Computed values

Formula & Space group & System & Functional & Calculated band gap [eV] \\
\hline
LaIr3Ni2 & P6/mmm, no. 191 & - & DFT (r2SCAN) & 0.00 \\
Ga5P3Sb2 & R3m & +1% biaxial strain in the (11-20) plane & HISS & 0.50 \\
TlScF6 & R-3 & at 5 GPa & HISS & 7.36 \\
YGe2TaO8 & I-4m2, no. 119 & - & DD-RSH-CAM & 6.72 \\